gallium scandium oxide GaScO3 (C2/m, monoclinic), (001) face, film 11.7 angstroms in thickness by MACE-MPA-0 (machine-learned potential) → surface energy γ 1.4 J m-2
indium scandium sulfide InScS3 (P63/mmc, hexagonal) by rev-vdW-DF2 (remark: doubtful: it includes the strain energy of another functional's geometry) → E_f -1.3 eV/atom
strontium hafnium tantalum oxide Sr3HfTa2O9 (Cmmm, orthorhombic) by PBE → DOS near E_F (about ±0.4 eV) 0.184 states/eV per atom
MnGaGe (P4/nmm), (001) surface, 11.7 Å film by PBE (remark: doubtful) → spin polarisation in the vicinity of the Fermi level 4.96 %
scandium aluminum nitride Sc4AlN5 (Immm, orthorhombic), (010) face, film 4.4 angstroms in thickness by LAK (remark: doubtful: it includes the strain energy of another functional's geometry) → surface energy γ 1.1 J m-2
magnesium indium aluminum oxide MgInAlO4 (Imma, orthorhombic), point defect V_In^0, 28-atom supercell, referenced to the pure elements by r2SCAN → defect formation enthalpy ΔH_f 8.6 eV
lanthanum yttrium niobium oxide LaYNb2O8 (C2, monoclinic) by PBEsol → m_h* (harmonic average over directions) 1.759 m0
SiGe (Fm-3m) by PBE → DOS near E_F (about ±0.4 eV) 0.552 states/eV per atom
M'-yttrium tantalate (P2/c, monoclinic), (010) face, film 5.4 angstroms in thickness by AM05 → ionisation energy 7.4 eV
Na2SnSe3 (P-1) by PBEsol → a-axis lattice constant 6.015 Å, lattice constant b 6.933 Å, c lattice constant 8.317 Å, ρ_calc 4.215 g/cm³, average nearest-neighbor distance 2.654 Å, mean bond length at the Sn site for 4-fold coordination 2.565 Å; vs experimental value: Na2SnSe3 (orthorhombic): density 3.86 g/cm³ (single crystal, calculated from X-ray cell)
strontium zirconium titanium oxide Sr2ZrTiO6 (I4/m, tetragonal), (100) face, film 5.6 angstroms in thickness by PBE → CBM depth below vacuum 1.7 eV
titanium tantalum niobium nitride TiTaNb2N4 (P3m1, trigonal), point defect V_N^0 (next to 3 Ta and 3 Ti), 32-atom supercell at +1.5% (0001) epitaxial strain by PBE → DOS near E_F (about ±0.4 eV) 0.360 states/eV per atom